DFT results

Task: estimate the GGA-PBEsol result for SnSi6Ge7 (R3m) (+2% uniaxial strain along [0001]).
Answer: unit-cell edge length a 3.953 Å, cell parameter along the c axis 69.68 Å, mass per unit volume 4.202 g/cm³, ⟨dNN⟩ 2.429 Å, shortest Ge–neighbor distance in the first coordination shell 2.403 Å and first-shell Ge bond distance (max.) 2.671 Å

Q: What does GGA-PBEsol give for Mg6O5S (P2/m)?
A: The unit-cell edge length a is 5.418 Å, the unit-cell parameter b is 3.104 Å, the cell parameter along the c axis is 7.618 Å, the mass per unit volume is 3.343 g/cm³, the ⟨dNN⟩ is 2.127 Å and the β angle of the conventional unit cell is 90.14 deg.

Q: What does GGA-PBEsol give for Eu2STe (P4/mmm) (ε = +2% along [001], all other strain components zero)?
A: The maximum atom-resolved spin moment is 7.053 μB.

Task: estimate the GGA-PBE result for Fe2SnSi (P-6m2) (on the lattice of Fe2SnGe).
Answer: magnetic moment 0.73 μB/atom